Al2PSb (No. 156)
functional: PET-OMAD-S (machine-learned potential)
volume: 24.5 Å³ per atom